Calculated properties

- clean (0001) surface of ruthenium, reaction Hf(MeCp)2Me(OMe) → Hf(MeCp)2(OMe)* + Me* (Hf(MeCp)2Me(OMe) = methoxo(methyl)bis(methylcyclopentadienyl)hafnium) at a full inhibitor layer of acetic acid (bound by AcOH → C2H3O2* + ½ H2; 7.6 per nm²), 1.57 nm² supercell, gas pressure 10 Pa: transition-state theory on rev-vdW-DF2//r2SCAN+rVV10 (remark: not checked against measurements; a surface atom is drawn up, over an unknown barrier; from a constrained structure, not a true saddle; with estimated vibrations) log10 of the rate constant of the reaction from the adsorbed state in s⁻¹ (250 °C) -42.4
- interstitial hydrogen in amorphous InGaZnO4 quenched at 270 K/ps, H bound to Zn/In at 1.61/2.08 Å, q = -1, no O closer to H than the one at 2.63 Å: DFT-r2SCAN (remark: a learned potential made the glass; this method's wavenumbers just missed their lab check) highest harmonic wavenumber of H 1571 cm-1, Bader charge of H -0.46 e
- α-cristobalite SiO2(101) slab with single (Q3) silanols at a coverage of 4.9 nm⁻², O atom (in C2H6AlO3; bonded to 2 O) of the adsorbed product of the step O-AlMe2* + O3 → O-AlMe(CH2-OOOH)* (earlier: AlMe3 monomer binds at O-H and loses Me as CH4), adsorbate coverage of 0.61 per nm²: r2SCAN ΔSCF on r2SCAN+rVV10 geometries (remark: its lab check passed, but had no case like this; the product may have lower forms) initial-state part of the O 1s shift (relative to the substrate's own line) 2.68 eV
- free-standing HfO2 slab (parent phase: polar orthorhombic Pca21, orientation: (111), cation layers: 5), c as the polar axis, biaxial strain of -1.5%, OH⁻/H⁺ adsorbed on the positive/negative polar surfaces, 1 each per 44 Å²: r2SCAN+rVV10 (remark: not checked against measurements) in-plane stress along the cell's 7.00 Å edge (of the equally strained bulk crystal, positive if tensile) -6.48 GPa, in-plane stress perpendicular to the cell's 7.00 Å edge (of the equally strained bulk crystal, positive if tensile) -7.35 GPa, in-plane shear stress magnitude along the cell's 7.00 Å edge (of the equally strained bulk crystal) 0.57 GPa, surface stress along the cell's 7.00 Å edge (positive if tensile) 5.77 N/m, surface stress perpendicular to the cell's 7.00 Å edge (positive if tensile) 3.09 N/m, magnitude of the shear surface stress along the cell's 7.00 Å edge 0.08 N/m